Computed values

| Formula | Space group | Case | Functional | Remark | Surface energy [J/m2] |
|---|---|---|---|---|---|
| SrIr2Ge2 (100) | I4/mmm | slab thickness = 4.2 Å | rVV10 | doubtful: it includes the strain energy of another functional's geometry | 1.4 |
| PdAuAg | C2 | (100) surface, 4.6 Å film | r2SCAN | - | 1.2 |
| KScS2 (11-20) | R-3m | slab thickness = 5.7 Å | LDA | doubtful: it includes the strain energy of another functional's geometry | 0.9 |
| BaLaSi2 | Cmcm | (100) surface, 11.4 Å film | r2SCAN | - | 1.0 |
| LaScSe2 | R-3m | (11-20) surface, 15.9 Å film | HSE12s | doubtful: it includes the strain energy of another functional's geometry | 0.9 |
| InAl3P2As2 (010) | Cm | slab thickness = 6.0 Å | r2SCAN | - | 0.9 |
| PtPd (11-20) | P-6m2 | slab thickness = 6.8 Å | EAM (force field) | - | 2.2 |
| AuCuF6 (010) | P2_1/c | slab thickness = 5.5 Å | PBEsol | - | 0.4 |
| Cr2As (100) | P4/nmm | slab thickness = 5.2 Å | PET-OMat-S (machine-learned potential) | - | 1.5 |
| SrGa5 (11-20) | P6/mmm | slab thickness = 11.4 Å | PET-OMAD-S (machine-learned potential) | - | 0.7 |
| ZrAu2Al (110) | Fm-3m | slab thickness = 4.6 Å | HSE06 | doubtful: it includes the strain energy of another functional's geometry | 1.3 |
| RuPt8 (110) | I4/mmm | slab thickness = 5.9 Å | r2SCAN | - | 1.9 |